Formula, Symmetry, System, Method, Remark, Result
hexagonal Nb2TiN3, P-6m2, "point defect H_{N} (site 2 of 3), doped with 5.56% hydrogen", r²SCAN, -, density of states within about 0.4 eV of the Fermi level 0.363 states/eV per atom
tetragonal NiCo2Mo, I4/mmm, "neutral point defect Mo_{Ni}, supercell of 32 atoms", PBEsol, -, density of states within about 0.4 eV of the Fermi level 1.101 states/eV per atom
L12 Ir3Ti, Pm-3m, "vanadium substituting for Ir, substituted fraction x = 1/24", vdW-DF2, -, density of states within about 0.4 eV of the Fermi level 0.763 states/eV per atom
tetragonal AlFeSi, I4mm, "neutral point defect V_{Al}, supercell of 27 atoms", TM, -, density of states within about 0.4 eV of the Fermi level 0.179 states/eV per atom; spin polarisation near the Fermi level 77.84 %; net spin moment of the cell 6 μB; largest spin moment on one atom 0.856 μB
BaCoSi, P4/nmm, "neutral Ba vacancy, 24-atom cell", PBEsol, -, density of states within about 0.4 eV of the Fermi level 0.714 states/eV per atom; spin polarisation near the Fermi level 1.02 %; largest spin moment on one atom 0.059 μB
orthorhombic CrUC2, Pnma, -, r²SCAN, -, density of states within about 0.4 eV of the Fermi level 0.950 states/eV per atom
orthorhombic Ni3Co3Cr2, Pmmm, -, PBEsol, doubtful, density of states within about 0.4 eV of the Fermi level 1.172 states/eV per atom; spin polarisation near the Fermi level 64.56 %; largest spin moment on one atom 1.780 μB
Nb3Si2, P4/mbm, "Mn substituting for Nb (6-fold site), 1 in 18", HSEsol, -, density of states within about 0.4 eV of the Fermi level 0.390 states/eV per atom; spin polarisation near the Fermi level -1.81 %; net spin moment of the cell 4.543 μB; largest spin moment on one atom 3.889 μB
IrIn3, Cmcm, "Sn substituting for In (3-fold site), 1 in 18", PBEsol, -, density of states within about 0.4 eV of the Fermi level 0.391 states/eV per atom
rhombohedral cobalt monosilicide, R-3m, -, HSE06, -, density of states within about 0.4 eV of the Fermi level 0.101 states/eV per atom; spin polarisation near the Fermi level 45.76 %; largest spin moment on one atom 1.030 μB
triclinic Ge15C, P1, "neutral point defect V_{Ge} (site 11 of 15), supercell of 32 atoms", r²SCAN, -, density of states within about 0.4 eV of the Fermi level 0.167 states/eV per atom
Fe3PtPdNi7, Pmm2, -, PBEsol, -, density of states within about 0.4 eV of the Fermi level 0.911 states/eV per atom; spin polarisation near the Fermi level -58.24 %; largest spin moment on one atom 3.024 μB